DFT results

With HSE, we obtain for PbMgO₃ in #161 a calculated energy gap of 2.07 eV.

Calculations on K₂FeH₇ in #44 with r²SCAN yield a calculated energy gap of 1.50 eV.

With HSE, we obtain for Ba2CaBiO6 in Fm-3m a calculated energy gap of 0.00 eV.

Calculations on Ni(ClO₄)₂ in #148 with HSE yield a calculated energy gap of 5.53 eV.

With r²SCAN, we obtain for La₂MgAg₄In in #123 a calculated energy gap of 0.00 eV.

Calculations on CoSI in F-43m with HSE yield a calculated energy gap of 1.45 eV.

Calculations on BaUO₄ in #14 with r²SCAN yield a calculated energy gap of 2.26 eV.

Calculations on TeBr₄ in #217 with HSE yield a calculated energy gap of 3.33 eV.

With r²SCAN, we obtain for Ca2C3 in P21/c a calculated energy gap of 1.43 eV.

With HSE, we obtain for Li3Sc3Te2O12 in P1 a calculated energy gap of 5.44 eV.

Calculations on Cs₂PdBrF₃ in #38 with HSE yield a calculated energy gap of 3.33 eV.

With DD-r2SCANH with spin-orbit coupling, we obtain for ThGe₂O₆ in #12 a calculated energy gap of 6.69 eV.